{"formula": "alpha-MgPd3", "sg": "I4/mmm", "xc": "r²SCAN", "frequency-pressure slope of the highest phonon mode [cm-1/GPa]": 3.9, "γi of the highest-frequency mode": 2.19, "lowest mode gamma of vibrations at 50 cm-1 or higher": 1.9, "volumetric elastic modulus [GPa]": 143}
{"formula": "rhombohedral ordered Cd₀.₂Zn₀.₈Se", "sg": "R3m", "xc": "r²SCAN", "frequency-pressure slope of the highest phonon mode [cm-1/GPa]": 4.7, "γi of the highest-frequency mode": 1.20, "lowest mode gamma of vibrations at 50 cm-1 or higher": -1.1, "volumetric elastic modulus [GPa]": 61}
{"formula": "BaIn4", "sg": "I4/mmm", "xc": "r²SCAN", "remark": "In frozen waves, with the same functional and other k-points, the mode nearest to the one at 1i cm⁻¹ lies at 10, so that frequency is doubtful", "frequency-pressure slope of the highest phonon mode [cm-1/GPa]": 8.4, "γi of the highest-frequency mode": 2.00, "lowest mode gamma of vibrations at 50 cm-1 or higher": 1.2, "volumetric elastic modulus [GPa]": 40}
{"formula": "rhombohedral LaNi₂Si", "sg": "R-3m", "xc": "r²SCAN", "frequency-pressure slope of the highest phonon mode [cm-1/GPa]": 5.2, "γi of the highest-frequency mode": 1.53, "lowest mode gamma of vibrations at 50 cm-1 or higher": 1.17, "volumetric elastic modulus [GPa]": 109}
{"formula": "tetragonal dicopper antimonide (Cu₂Sb)", "sg": "P4/nmm", "xc": "r²SCAN", "frequency-pressure slope of the highest phonon mode [cm-1/GPa]": 3.3, "γi of the highest-frequency mode": 1.73, "lowest mode gamma of vibrations at 50 cm-1 or higher": 1.5, "volumetric elastic modulus [GPa]": 101}
{"formula": "La6Mg22Al", "sg": "Fm-3m", "xc": "r²SCAN", "frequency-pressure slope of the highest phonon mode [cm-1/GPa]": 10.3, "γi of the highest-frequency mode": 1.32, "lowest mode gamma of vibrations at 50 cm-1 or higher": 0.3, "volumetric elastic modulus [GPa]": 39}
{"formula": "Ca2Pd2Al", "sg": "C2/c", "xc": "r²SCAN", "frequency-pressure slope of the highest phonon mode [cm-1/GPa]": 6.0, "γi of the highest-frequency mode": 1.21, "lowest mode gamma of vibrations at 50 cm-1 or higher": 0.6, "volumetric elastic modulus [GPa]": 66}
{"formula": "orthorhombic IrGe", "sg": "Pnma", "xc": "r²SCAN", "frequency-pressure slope of the highest phonon mode [cm-1/GPa]": 1.7, "γi of the highest-frequency mode": 1.17, "lowest mode gamma of vibrations at 50 cm-1 or higher": 1.15, "volumetric elastic modulus [GPa]": 181}
{"formula": "cubic NiAsSe", "sg": "P2₁3", "xc": "r²SCAN", "frequency-pressure slope of the highest phonon mode [cm-1/GPa]": 3.9, "γi of the highest-frequency mode": 1.71, "lowest mode gamma of vibrations at 50 cm-1 or higher": 0.5, "volumetric elastic modulus [GPa]": 109}
{"formula": "hexagonal FeNi₃", "sg": "P6₃/mmc", "xc": "r²SCAN", "frequency-pressure slope of the highest phonon mode [cm-1/GPa]": 3.1, "γi of the highest-frequency mode": 2.22, "lowest mode gamma of vibrations at 50 cm-1 or higher": 1.4, "volumetric elastic modulus [GPa]": 212}
{"formula": "orthorhombic Ag₃RuF₈", "sg": "C222", "xc": "r²SCAN", "frequency-pressure slope of the highest phonon mode [cm-1/GPa]": 8.5, "γi of the highest-frequency mode": 0.21, "volumetric elastic modulus [GPa]": 15}
{"formula": "SbSiSe3", "sg": "R-3", "xc": "r2SCAN+rVV10", "frequency-pressure slope of the highest phonon mode [cm-1/GPa]": 2.4, "γi of the highest-frequency mode": 0.11, "lowest mode gamma of vibrations at 50 cm-1 or higher": 0.1, "volumetric elastic modulus [GPa]": 25}